## TiV5 (space group P-1), (011) surface
PBEsol results
surface energy: 2.78 J/m2

## Ag2ZrTeO6 (space group R-3), (21-31) surface
r2SCAN results
surface energy: 1.13 J/m2

## wurtzite magnesium telluride (space group No. 186)
HSE06 results
computed minimum direct band gap: 3.38 eV
measured: band gap 3.49 eV (β, wurtzite, direct)

## orthorhombic C3 Hf1 Ta2 (space group No. 71)
r2SCAN results
total magnetic moment per atom: 0.00 Bohr magnetons per atom